DFT results

When the dissociation of CH2NH2* into CH2NH* and H* on Si-terminated hexagonal MoSi2(10-11) is calculated with harmonic transition-state theory on rev-vdW-DF2 (remark: this method missed its lab check on barriers; the surface itself rearranges), the log10 of the rate constant of the forward reaction in s⁻¹ at 200 °C is 5.5, the log10 of the rate constant of the forward reaction in s⁻¹ at 300 °C is 6.8 and the log10 of the rate constant of the forward reaction in s⁻¹ at 400 °C is 7.8.
When the reaction cyclo[CH(CH(CH3)2)CH2CH2CH(CH3)CH2CH2]* → cyclo[C(CH(CH3)2)CH2CH2CH(CH3)CH2CH2]* + H* on Ru(10-11) is calculated with harmonic transition-state theory on optB88-vdW//rev-vdW-DF2 (remark: the same calculation in rev-vdW-DF2 missed its lab check on barriers; a lower path, on which other bonds change too, may exist), the log10 of the rate constant of the forward reaction in s⁻¹ at 200 °C is -0.9, the log10 of the rate constant of the forward reaction in s⁻¹ at 300 °C is 1.5, the log10 of the rate constant of the forward reaction in s⁻¹ at 400 °C is 3.1, the log10 of the backward rate constant in site⁻¹ s⁻¹ at 300 °C and unit coverages is 3.1 and the reactive sticking coefficient at 300 °C (log10) is -3.0.
When the reaction SiF* + H* → HF* + Si* on Ir(211) is calculated with harmonic transition-state theory on r²SCAN+rVV10//rev-vdW-DF2 (remark: the same calculation in rev-vdW-DF2 missed its lab check on barriers), the log10 of the forward rate coefficient in s⁻¹ per surface site at 200 °C, for unit coverages of the reactants is -13.3, the log10 of the forward rate coefficient in s⁻¹ per surface site at 300 °C, for unit coverages of the reactants is -8.5, the log10 of the forward rate coefficient in s⁻¹ per surface site at 400 °C, for unit coverages of the reactants is -5.2 and the log10 of the backward rate constant in site⁻¹ s⁻¹ at 300 °C and unit coverages is 10.8.
We ran harmonic transition-state theory on optB88-vdW//rev-vdW-DF2 on the reaction Mo(CH2CHCH2)Cp(CO)2* → MoCp(CO)2* + CH2CHCH2* on Mo(110) precovered with 1.7 CH2CHCH2 per nm² (1.75 nm² cell) (remark: the same calculation in rev-vdW-DF2 missed its lab check on clean surfaces' barriers; an adsorbed state may be short-lived; may be too fast, as any rise to the separated fragments isn't counted) and found that its log10 of the rate constant of the forward reaction in s⁻¹ at 200 °C is 12.4, its log10 of the rate constant of the forward reaction in s⁻¹ at 300 °C is 12.7 and its log10 of the rate constant of the forward reaction in s⁻¹ at 400 °C is 12.9.
We ran harmonic transition-state theory on r²SCAN+rVV10//rev-vdW-DF2 on the reaction RhHCl2* + H* → RhCl2* + H2* on the Rh(111) surface (remark: the same calculation in rev-vdW-DF2 missed its lab check on barriers; only an estimate, as no saddle converged; the slab's lower magnetic state isn't used) and found that its log10 of the forward rate coefficient in s⁻¹ per surface site at 200 °C, for unit coverages of the reactants is 7.3, its log10 of the forward rate coefficient in s⁻¹ per surface site at 300 °C, for unit coverages of the reactants is 8.3, its log10 of the forward rate coefficient in s⁻¹ per surface site at 400 °C, for unit coverages of the reactants is 9.1 and its log10 of the backward rate constant in site⁻¹ s⁻¹ at 300 °C and unit coverages is 12.0.